Calculated properties

the reaction SiH2I2* → SiH2I* + I* on Mo(321) by RPBE//rev-vdW-DF2 (remark: it probably has a faster way to split; no saddle, as the path falls straight to the products; a reactant or product has no intact minimum; further bonds break past the saddle) => apparent barrier along the proposed path, referenced to the gas-phase reactant -2.81 eV